DFT results

RPBE//rev-vdW-DF2 predicts that the reaction SiF2I2* → SiFI2* + F* on Si-terminated NbSi2(10-12) (remark: a lower path, on which other bonds change too, may exist; DFT didn't follow the whole path) has a transition-state level on the energy profile, with the gas-phase reactant as zero of 1.00 eV.
dielectric-dependent range-separated hybrid r2SCAN predicts that H on Se's site in free-standing monolayer 2H-WSe2 (remark: such values missed their lab check) has a transition level ε(+1/0) measured from the VBM of 0.81 eV, a transition level ε(+1/0) measured down from the CBM of 1.77 eV, a vacuum-aligned ε(+1/0) of -4.96 eV, a transition level ε(0/−1) measured from the VBM of 1.84 eV, a transition level ε(0/−1) measured down from the CBM of 0.74 eV and a vacuum-aligned ε(0/-1) of -3.93 eV.
r2SCAN+rVV10 predicts that the reaction SiH2(g) → SiH2* (addition to dangling bonds; the Si atom bridges the two sites) at two neighbouring atoms of a step's edge (bare Si and bare Si) on otherwise H-terminated Si(001)-(2×1) with nonrebonded SB steps (4.73 nm² cell) (remark: this method missed its lab check on barriers; a barrierless path may exist; a spin crossing wasn't calculated; its electronic state is in doubt) has an E_a (relative to the adsorbed state) of 0.08 eV.
LAK on r2SCAN geometries predicts that an O atom (bonded to 2 In and 1 Zn; 3.41 Å from the defect) at an O vacancy holding one H (charge +1; as H on metal; the missing O was bonded to 4 In; nearest metals In at 1.9 Å, In at 2.2 Å, In at 2.5 Å, Zn at 2.9 Å and In at 2.9 Å) in amorphous In-Zn-O with In:Zn = 1:2 (remark: such values missed their lab check; a learned potential made the glass) has a nuclear quadrupole coupling constant C_Q of ¹⁷O of 4.04 MHz.
LAK on r2SCAN geometries gives an O atom (of a hydroxyl; neighbours Ga at 1.94 Å (which has 4 O), In at 2.23 Å (6 O), In at 2.36 Å (6 O); H at 0.984 Å; 0.98 Å from the defect) at interstitial H (charge -1; as a hydroxyl; nearest metals Ga at 2.6 Å, In at 2.6 Å, Ga at 2.6 Å, In at 2.7 Å and Ga at 3.1 Å) in In-Ga-Zn oxide (amorphous, 2:2:1 metal atomic ratio) (remark: such values missed their lab check; a learned potential made the glass; it may ionize in a larger cell; metals trap two of the electrons, and in HSE06 such forms are almost never as stable as charge +1) a nuclear quadrupole coupling constant C_Q of ¹⁷O of -5.44 MHz and an asymmetry parameter of the nuclear quadrupole interaction of 0.30.
PBE0-D3(BJ)//ωB97X-D3(BJ) gives the gas-phase dissociative electron attachment e⁻ + Zn(acac)2 → Zn(acac)⁻ + acac (acac: acetylacetonato) (remark: not checked against measurements) a thermochemical threshold at 0 K of 2.88 eV.
hybrid DFT (HSE06) predicts that an N dangling bond (backed by two Si) near the interface of SiO2 on Si3N4 (5.1 Å into the amorphous Si3N4 from interface 1) (remark: one site in one model; the glass itself may hold the carrier; this method missed its lab check) has an E_t − E_v (-1/-3), a-Si3N4 of 3.96 eV.
r2SCAN+rVV10 gives the reaction SnCl4(g) + H* → SnCl3* + HCl(g) (exchange with a surface group; the two bonds swap partners) at a surface Ge atom on hydrogen-passivated germanium (111) surface (1.25 nm² cell) a difference in zero-point energy between the transition state and the adsorbed state of -0.11 eV, a zero-point correction to E_TS, with the separated reactants as the zero of energy of -0.10 eV, a zero-point vibrational contribution to ΔE_ads in the pre-reaction state of 0.01 eV and a ZPE contribution to the overall reaction energy, with reactants and products both at infinite separation of -0.04 eV.
scalar-relativistic r2SCAN gives a single gas-phase pair of neutral Nb and I atoms (lowest electronic state found) an E_HOMO at R = 1.4 Å of -3.84 eV, an E_HOMO at R = 1.5 Å of -4.48 eV, an E_HOMO at R = 1.6 Å of -4.28 eV, an E_HOMO at R = 1.8 Å of -3.34 eV, an E_HOMO at R = 2 Å of -3.50 eV and an E_HOMO at R = 2.2 Å of -3.78 eV.
scalar-relativistic r2SCAN predicts that a single gas-phase pair of neutral Co and Ge atoms (lowest electronic state found, the interaction energy over the bare nuclei's repulsion) (remark: not checked against measurements) has an interatomic screening function at 0.6 Å separation of 0.0357, an interatomic screening function at 0.7 Å separation of 0.0246 and an interatomic screening function at 0.8 Å separation of 0.0169.
r2SCAN on r2SCAN+rVV10 geometries predicts that a free-standing (10-10) film of 12 cation layers cut from α (corundum, R-3c) Al2O3 (indexed on a 4.8 × 4.8 × 13.0 Å cell, with 6 HF taken up on each face per 62 Å² cell) (remark: not checked against measurements; sensitive to the arrangement of H) has a magnitude of the vacuum-level offset between the two faces of 0.00 eV.
DFT (PBEsol) predicts that wurtzite Al0.67Sc0.33N with Y on 16.7% of the cation sites ((0001) film at 0% biaxial strain, one quasi-random Al24Sc16Y8N48 cell) (remark: the same calculation in HSE06 missed its lab check) has a calculated E_gap (counting any defect levels) of 2.64 eV.